Calculated properties

C₅H₅NOS in Pna2₁ | r2SCAN+rVV10 | principal EFG component Vzz at the O site: -17.4 ×10²¹ V/m² | O quadrupolar asymmetry parameter ηQ: 0.21 | size of the O NMR quadrupolar coupling CQ: 10.8 MHz | frequency of the uppermost O NQR line: 3.21 MHz | principal EFG component Vzz at the N site: -8.32 ×10²¹ V/m² | N quadrupolar asymmetry parameter ηQ: 0.11
Rb2PaUSe6 in Fm-3m | r2SCAN+rVV10 shifted to the HSE06 gap | 589 nm absorption coefficient due to k-conserving transitions: 25 per μm | theoretical maximum power conversion efficiency of a 0.5 μm thick solar cell from direct absorption: 31.1 %
RbPO₃ in P2₁/c | DFT (r2SCAN) | hull distance: 0.0 meV per atom | atomisation energy per atom: 4.98 eV atom⁻¹ | density ρ: 3.05 g/cc
SrPd in Cmcm | DFT (r2SCAN) | interband part of Im ε(ω) at a photon energy of 3 eV: 8.3 | interband part of Im ε(ω) at a photon energy of 5 eV: 4.1
Mg₂IrZn₂ in C2/c | DFT (r2SCAN) | volume per atom: 15.5 Å3/atom
RbAgSe₄ in P2₁2₁2₁ | r2SCAN+rVV10 | C11: 50.8 GPa | C12: 13.3 GPa | C13: 9.3 GPa | C22: 28.4 GPa | C23: 12.9 GPa | C33: 32.3 GPa
Hf₃NiP₂ in Pnma | DFT (r2SCAN) | volume per atom: 16.2 Å3/atom
La2CeYN4 in P2/m | DFT (r2SCAN) | wavelength of the reflectance dip: 750 nm | dip reflectance: 7 %
C11H20Cl3GaN2 in P-1 | r2SCAN+rVV10 | volume per atom: 9.9 Å3/atom
Zr₃ZnIn₂ in P4/mmm | DFT (r2SCAN) | volume per atom: 20.7 Å3/atom
Y₂CoPd in P4/mmm | DFT (r2SCAN) | principal EFG component Vzz at the Pd site: -4.25 ×10²¹ V/m² | Pd quadrupolar asymmetry parameter ηQ: 0.00 | size of the Pd NMR quadrupolar coupling CQ: 67.9 MHz | frequency of the uppermost Pd NQR line: 20.4 MHz
CsIn2MoF8 in P-1 | r2SCAN+U | hole effective mass mh* at 14° to the [1−10] axis: 30 m_e